First-principles data

According to HSE06 on r2SCAN geometries, an O atom (bonded to 1 In, 1 Ga and 2 Zn at 1.93 to 2.07 Å) in amorphous In-Ga-Zn oxide (In:Ga:Zn = 1:2:1) (defect-free, quenched sample 8) (remark: such values missed their lab check; a learned potential made the glass) has a ¹⁷O C_Q of 2.90 MHz.

At the HSE06 on r2SCAN geometries level, an O atom (bonded to 3 In and 1 Ga at 1.99 to 2.28 Å) in non-crystalline In–Ga–Zn oxide with [In]:[Ga]:[Zn] = 3:2:1 (defect-free, quenched sample 8) (remark: such values missed their lab check; a learned potential made the glass; the sign means little, as η is near 1) shows a ¹⁷O C_Q of -3.23 MHz.

At the r2SCAN level, an O atom (bonded to 1 In, 1 Ga and 1 Zn; 3.21 Å from the defect) at an O vacancy holding two H (charge +2; as one H on metal and a hydroxyl; the missing O was bonded to 1 In, 1 Ga and 2 Zn; nearest metals Zn at 1.9 Å, Zn at 2.0 Å, Ga at 2.2 Å, In at 2.4 Å and Ga at 3.5 Å) in non-crystalline In–Ga–Zn oxide with [In]:[Ga]:[Zn] = 1:4:1 (remark: such values missed their lab check; a learned potential made the glass; the structure isn't a minimum in HSE06) shows a ¹⁷O C_Q of 4.47 MHz and an EFG asymmetry parameter η of 0.27.

At the HSE06 on r2SCAN geometries level, an O atom (bonded to 3 Ga and 1 Zn; 2.95 Å from the defect) at interstitial H (charge -1; as H on metal; nearest metals Ga at 1.5 Å, Zn at 2.4 Å, Ga at 2.5 Å, Ga at 2.9 Å and Ga at 3.3 Å) in amorphous Ga-Zn-O with Ga:Zn = 2:1 (remark: such values missed their lab check; a learned potential made the glass; usually not the lowest form at this charge) shows a ¹⁷O C_Q of -2.87 MHz.

At the HSE06 on r2SCAN geometries level, an O atom (bonded to 3 Ga at 1.81 to 2.01 Å) in amorphous Ga2O3 (defect-free, quenched sample 6) (remark: such values missed their lab check; a learned potential made the glass) shows a ¹⁷O C_Q of 5.58 MHz.

At the r2SCAN level, an O atom (bonded to 2 In and 2 Zn at 1.98 to 2.23 Å) in amorphous In-Zn-O with In:Zn = 2:1 (defect-free, quenched sample 6) (remark: such values missed their lab check; a learned potential made the glass) shows a ¹⁷O C_Q of 1.38 MHz and an EFG asymmetry parameter η of 0.69.

At the LAK on r2SCAN geometries level, an O atom (neighbours Ga at 1.95 Å (which has 4 O), Ga at 1.98 Å (5 O), Ga at 2.01 Å (5 O), Ga at 2.27 Å (5 O); 3.87 Å from the defect) at an O vacancy (charge +2; the missing O was bonded to 1 In and 2 Ga; nearest metals Ga at 2.4 Å, Ga at 2.6 Å, In at 2.6 Å, In at 3.0 Å and Ga at 3.1 Å) in amorphous In-Ga-O with In:Ga = 1:5 (remark: such values missed their lab check; a learned potential made the glass; includes a lasting rearrangement of the glass) shows a ¹⁷O C_Q of 3.47 MHz and an EFG asymmetry parameter η of 0.43.

According to r2SCAN, an O atom (bonded to 3 In and 1 Zn; 2.27 Å from the defect) at interstitial H (charge -1; as H on metal; nearest metals In at 1.8 Å, Zn at 1.9 Å, In at 2.8 Å, Zn at 2.9 Å and In at 2.9 Å) in amorphous In-Zn-O with In:Zn = 5:1 (remark: such values missed their lab check; a learned potential made the glass; usually not the lowest form at this charge; the sign means little, as η is near 1) has a ¹⁷O C_Q of -2.79 MHz and an EFG asymmetry parameter η of 1.

According to HSE06 on r2SCAN geometries, an O atom (bonded to 2 In, 1 Ga and 1 Zn; 2.84 Å from the defect) at an O vacancy holding one H (charge +1; as H on metal; the missing O was bonded to 2 In, 1 Ga and 1 Zn; nearest metals Ga at 2.1 Å, In at 2.2 Å, Zn at 2.3 Å, In at 2.9 Å and Ga at 3.5 Å) in non-crystalline In–Ga–Zn oxide with [In]:[Ga]:[Zn] = 2:3:1 (remark: such values missed their lab check; a learned potential made the glass) has a ¹⁷O C_Q of 3.15 MHz.

According to LAK on r2SCAN geometries, an O atom (bonded to 2 In and 2 Ga; 3.64 Å from the defect) at interstitial H (charge +1; as a hydroxyl; nearest metals Ga at 2.3 Å, Ga at 2.4 Å, In at 2.5 Å, Ga at 3.0 Å and In at 3.0 Å) in amorphous In-Ga-O with In:Ga = 1:2 (remark: such values missed their lab check; a learned potential made the glass) has a ¹⁷O C_Q of -1.87 MHz.

At the r2SCAN level, an O atom (bonded to 1 In and 3 Zn; 3.24 Å from the defect) at an O vacancy (charge +2; the missing O was bonded to 1 In and 3 Zn; nearest metals Zn at 1.8 Å, In at 2.5 Å, Zn at 2.5 Å, Zn at 2.6 Å and In at 3.3 Å) in amorphous In-Zn-O with In:Zn = 1:2 (remark: such values missed their lab check; a learned potential made the glass; includes a lasting rearrangement of the glass) shows a ¹⁷O C_Q of 3.15 MHz and an EFG asymmetry parameter η of 0.78.

At the HSE06 on r2SCAN geometries level, an O atom (bonded to 1 In and 2 Ga; 3.42 Å from the defect) at an O vacancy holding one H (charge +1; as H on metal; the missing O was bonded to 3 In and 1 Zn; nearest metals In at 2.1 Å, In at 2.2 Å, Zn at 2.2 Å, In at 2.4 Å and Ga at 2.9 Å) in non-crystalline In–Ga–Zn oxide with [In]:[Ga]:[Zn] = 3:1:1 (remark: such values missed their lab check; a learned potential made the glass) shows a ¹⁷O C_Q of 5.51 MHz.

At the LAK on r2SCAN geometries level, an O atom (bonded to 1 In, 1 Ga and 2 Zn; 3.83 Å from the defect) at interstitial H (charge -1; as a hydroxyl; nearest metals Ga at 2.4 Å, Ga at 2.4 Å, Zn at 2.6 Å, Ga at 3.2 Å and Ga at 3.3 Å) in amorphous InGaZnO4 (cooled at 3 K/ps) (remark: such values missed their lab check; a learned potential made the glass; it may ionize in a larger cell; metals trap two of the electrons, and in HSE06 such forms are almost never as stable as charge +1; the sign means little, as η is near 1) shows a ¹⁷O C_Q of -1.46 MHz.

At the r2SCAN level, an O atom (bonded to 3 Ga; 2.60 Å from the defect) at interstitial H (charge -1; as H on metal; nearest metals Ga at 1.5 Å, Ga at 2.5 Å, Ga at 2.8 Å, Ga at 2.9 Å and Ga at 2.9 Å) in amorphous Ga-Zn-O with Ga:Zn = 5:1 (remark: such values missed their lab check; a learned potential made the glass; usually not the lowest form at this charge; includes a lasting rearrangement of the glass) shows a ¹⁷O C_Q of 6.40 MHz and an EFG asymmetry parameter η of 0.33.

At the LAK on r2SCAN geometries level, an O atom (bonded to 1 Ga and 3 Zn; 3.48 Å from the defect) at an O vacancy (charge +2; the missing O was bonded to 2 Ga and 1 Zn; nearest metals Zn at 2.1 Å, Ga at 2.1 Å, Ga at 2.5 Å, Ga at 3.1 Å and Ga at 3.7 Å) in amorphous Ga-Zn oxide (Ga:Zn = 1:1) (remark: such values missed their lab check; a learned potential made the glass; includes a lasting rearrangement of the glass) shows a ¹⁷O C_Q of -2.96 MHz.

At the r2SCAN level, an O atom (of a hydroxyl; neighbours In at 2.12 Å (which has 6 O), In at 2.17 Å (6 O), In at 2.34 Å (6 O); H at 0.998 Å; 1.0 Å from the defect) at interstitial H (charge +1; as a hydroxyl; nearest metals In at 2.4 Å, In at 2.4 Å, In at 2.7 Å, Ga at 2.7 Å and Ga at 2.9 Å) in amorphous In-Ga-O with In:Ga = 2:1 (remark: such values missed their lab check; a learned potential made the glass) shows a ¹⁷O C_Q of -4.17 MHz and an EFG asymmetry parameter η of 0.50.